Computed values

We ran LDA on the aluminum selenide Al6Se7 (P21/m) (+1% (100) biaxial strain) and found that its calculated band gap is 0.00 eV.
When the zirconium nickel silicide ZrNiSi2 (P4/mmm) (fixed TiNiSi2 cell) is calculated with GGA-PBEsol, the net moment is 0.00 μB/atom.
We ran PET-OMat-S (machine-learned potential) on TaWMo2P4 (Amm2) (+2% biaxial strain in the (001) plane, other dimensions held) and found that its energy relative to the unstrained cell is 19.53 meV/atom and its mean in-plane stress, positive in tension is 9.907 GPa.
Measurements on Cd0.8Zn0.2Te (alloy, F-43m) find an optical gap of 1.57 eV (300 K, transmission cut-on energy, optical transmission). When Cd4ZnTe5 (Imm2) (-4.5% biaxial strain in the (001) plane) is calculated with PBE+D4, the calculated smallest direct gap is 0.571 eV.
We ran PET-OMAD-S (machine-learned potential) on IrSb3 (Im-3) (on the lattice of CoSb3) and found that its shear modulus (Hill average) is 67.61 GPa, its Young's modulus (Hill average) is 178.1 GPa, its elastic constant C11 is 290.5 GPa, its elastic constant C12 is 98.70 GPa, its elastic constant C44 is 53.33 GPa and its Poisson's ratio (Hill average) is 0.318.
When Co2Al13Cd intermetallic (Amm2) is calculated with GGA-PBE, the volume is 16.6 Å³/atom.
When Al2AsSb (R3m) is calculated with GGA-PBEsol, the hole mass (harmonic mean over directions) is 0.191 m_e, the shear modulus (Hill average) is 32.86 GPa, the Young's modulus (Hill average) is 83.52 GPa, the elastic constant C11 is 109.4 GPa and the elastic constant C12 is 37.86 GPa.
We ran HSE06@PBE on Ge3SiO8 (Cmmm) and found that its calculated smallest direct gap is 4.155 eV.
We ran SevenNet-0 (machine-learned potential) on the strontium calcium titanium oxide SrCaTiO4 (I4mm) and found that its volume is 13.3 Å³/atom.
We ran HSE06@PBE on MgZn2S2Se (P3m1) and found that its calculated smallest direct gap is 2.660 eV.
We ran GGA-PBEsol on the yttrium gallium nitride YGaN2 (P3m1) and found that its lowest optical phonon at the zone centre (negative if imaginary) is 119.1 cm⁻¹.
We ran LDA on K4Cl3Br (Pmmm) and found that its volume is 25.2 Å³/atom.